DFT results

formula	symmetry	system	method	remark	result
simple cubic Ge	-	substitutional tin atom (Sn_Ge), 1 in 32	GGA-PBEsol	doubtful: it includes the strain energy of another functional's geometry	substitution energy 0.14 eV
Si5C3Ge2	Cm	-	MACE-MPA-0 (machine-learned potential)	-	formation energy 0.11 eV/atom